compound, symmetry, system, functional, average nearest-neighbor distance [angstrom], film thickness measured between the outermost atomic centers [angstrom], min. internuclear distance [angstrom]
Si2CGe, Cm, "(010) surface, 8.6 Å film", DFT (PBE), 2.006, 8.322, 1.793
MgZnO2, Pmc21, "(010) surface, 16.8 Å film", DFT (PBEsol), 1.942, 14.92, 1.888
Ag₂CuAl₂, C2/m, "(001) surface, slab thickness = 13.9 Å", DFT (PBE), 2.695, 12.41, 2.646
CuPt-type Ga₂AsSb, -, "(112̄0) surface, slab thickness = 6.3 Å", DFT (PBEsol), 2.508, 4.875, 2.443